Q: What does r2SCAN give for B2 Fe1 Mn1 in Amm2?
A: The electronic DOS in a window of about ±0.4 eV centered on the Fermi energy is 0.348 states/eV per atom, the near-E_F spin polarization is -14.72 % and the highest spin magnetic moment among all atomic sites is 2.565 μB.